Calculated properties

Formula & Space group & System & Functional & Result & experimental value \\
\hline
Mg2 Pd3 Y2 & C2/m & - & DFT (r2SCAN) & optical dielectric constant (real part, 633 nm) -7.4; Im(ε) at 633 nm 11 & - \\
Al1 Ge2 Sc3 & Immm & - & DFT (r2SCAN) & average imaginary part of the interband relative permittivity (800–2500 nm) 21 & - \\
Cu1 Ga3 Ti2 & Fmmm & - & DFT (r2SCAN) & average imaginary part of the interband relative permittivity (800–2500 nm) 32 & - \\
Cl4 Ga1 K1 & Pnna & - & r2SCAN+rVV10 & a-axis electron effective mass 0.55 mₑ; effective electron mass in the b direction 0.61 mₑ; electron mass parallel to the c-axis 0.61 mₑ & - \\
Ni1 Sn2 Y1 & Pnma & - & DFT (r2SCAN) & ΔH$_{f}$ -0.6 eV/atom & - \\
MgPdIn4 & Cmcm & - & DFT (r2SCAN) & volume 23 Å³/atom & - \\
Ga2 S3 & R-3m & - & hybrid DFT (HSE06) & calculated E$_{g}$ 1.0 eV & Ga2 S3 (α, monoclinic, Cc): optical gap = 3.44 eV \\
Ag1 Ca3 & Cmcm & - & DFT (r2SCAN) & volume 34 Å³/atom & - \\
C12H10BiBr3N2 & P-1 & - & r2SCAN+rVV10 & minimum hydrogen–carbon bond distance d$_{min}$ 1.08 Å; minimum nitrogen–carbon bond distance d$_{min}$ 1.34 Å; closest C–C contact distance 1.35 Å; minimum nitrogen–bismuth bond distance d$_{min}$ 2.53 Å; minimum bismuth–bromine bond distance d$_{min}$ 2.70 Å; minimum hydrogen–bromine bond distance d$_{min}$ 2.77 Å & - \\
Ag1 O2 Y2 & I4/mmm & - & DFT (r2SCAN) & size of the O NMR quadrupolar coupling C$_{Q}$ 0.638 MHz; highest nuclear quadrupole resonance frequency of oxygen 0.191 MHz & - \\
Mg2VBr6 & C2/m & - & r2SCAN+U+rVV10 & conduction-band effective mass 5.00 mₑ & - \\
CuMnNp2O8 & P-1 & 237Np Mössbauer spectrum & DFT (r2SCAN) & mean IS (vs. NpAl$_{2}$) -43 mm/s & - \\
Al1 Mn2 Pd3 & P2/m & - & DFT (r2SCAN) & logarithmic volume derivative of the magnetic moment 0.45; bulk modulus (K) 143 GPa & - \\
C$_{12}$H$_{18}$N$_{4}$ & P2$_{1}$/c & - & r2SCAN+rVV10 & average net Bader charge per C atom 0.21 e; average net Bader charge per H atom 0.05 e; average net Bader charge per N atom -0.83 e & - \\
ordered MgTe$_{0.5}$Se$_{0.5}$ & P3m1 & - & r2SCAN+rVV10 shifted to the HSE06 gap & n$_{⊥c}$ (λ = 589 nm) 2.30; n$_{c}$(589 nm) 2.34 & - \\
Br9 Cs5 Nb2 S4 & Immm & - & r2SCAN+rVV10 & C$_{44}$ 11.4 GPa; C$_{55}$ 3.7 GPa; C$_{66}$ 5.9 GPa & - \\